With DFT-r2SCAN, we obtain for a Zn atom (bonded to 4 O; 2.62 Å from the defect) at interstitial H (charge -1; as a hydroxyl; nearest metals In at 2.5 Å, Ga at 2.5 Å, Ga at 2.6 Å, Zn at 2.6 Å and In at 3.1 Å) in InGaZnO4 (amorphous, low density, 5.53 g/cm³) (remark: such values missed their lab check; a learned potential made the glass; metals trap two of the electrons, and in HSE06 such forms are almost never as stable as charge +1; includes a lasting rearrangement of the glass) a ⁶⁷Zn NQCC (C_Q) of 24.4 MHz and a quadrupolar asymmetry parameter ηQ of 0.73.